Ti3Sn (Pm-3m), (211) surface
functional: r²SCAN+rVV10
surface energy: 1.89 J/m2

NdRhCu (Pnma), (001) face
functional: r²SCAN
surface energy: 1.34 J/m2

La6Ga11TaO28 (C2), (100) face
functional: r²SCAN
surface energy: 1.43 J/m2

Zr5Al3C (P63/mcm), (11-20) face
functional: r²SCAN
surface energy: 1.85 J/m2

NaTaS5 (P21/c), (10-1) surface
functional: r²SCAN
surface energy: 0.16 J/m2

Sr2ZrO4 (P42/ncm), (001) face
functional: r²SCAN
surface energy: 0.87 J/m2

Fe2Co3Ga (P-3m1), (10-14) face
functional: r²SCAN
surface energy: 2.41 J/m2

Th2Tl (I4/mcm), (001) face
functional: r²SCAN
surface energy: 1.15 J/m2

Bi3TiNbO9 (P21), (112) surface
functional: r²SCAN+rVV10
surface energy: 1.06 J/m2

Ti3Al2 (I4/mmm), (001) face
functional: r²SCAN
surface energy: 2.08 J/m2

AgCuAl2S4 (I-42m), (105) face
functional: r²SCAN+rVV10
surface energy: 0.73 J/m2

Sc3SeS2 (P63/mmc), (20-21) surface
functional: PBEsol
surface energy: 0.94 J/m2